Calculated properties

r2SCAN gives orthorhombic MgNi2P in Pnma a compression modulus of 149 GPa.

r2SCAN predicts that the 121Sb Mössbauer spectrum of PtAuSb in C2/m has a Sb isomer shift δ (vs. InSb) of -1.38 mm/s, a nuclear quadrupole coupling constant of antimony of 1.95 mm/s, a Vzz(Sb) of -4.46 ×10²¹ V/m² and a (Vxx − Vyy)/Vzz at the Sb site of 0.36.